{"formula": "face-centered cubic cobalt metal", "case": "(111)-oriented surface, 16.2 Å film", "xc": "LDA", "work function [eV]": 5.37, "expt.": "Co (fcc, Fm-3m): work function 5 eV"}